Within r2SCAN, orthorhombic Al<sub>3</sub>Tb<sub>2</sub>Ge<sub>4</sub> [Cmce, orthorhombic] is found to have a real dielectric function ε<sub>1</sub>(633 nm) of 1.2 and an imaginary permittivity ε″ at 633 nm of 35. Within r2SCAN+rVV10, monoclinic PaSr<sub>2</sub>Li<sub>3</sub>Se<sub>6</sub> [C2/m, monoclinic] is found to have an average Bader volume of Li of 4.2 Å3, an average Bader volume of Sr of 19.0 Å3, an average Bader volume of Pa of 19.8 Å3 and an average Bader volume of Se of 39.0 Å3. Within r2SCAN, tetragonal Ni<sub>2</sub>CeSi<sub>2</sub> [I4/mmm, tetragonal] is found to have a 5d orbital population per Ce atom (occupied states) of 2.6, a centroid of the occupied Ce 5d PDOS (E<sub>F</sub> = 0) of -2.84 eV, a 4f orbital population per Ce atom (occupied states) of 1.0, a centroid of the occupied Ce 4f PDOS (E<sub>F</sub> = 0) of -0.70 eV, a 3d orbital population per Ni atom (occupied states) of 8.9 and a centroid of the occupied Ni 3d PDOS (E<sub>F</sub> = 0) of -2.22 eV. LiTlUTe3 [Cmcm] was studied in HSE06, where its calculated bandgap energy equals 1.59 eV.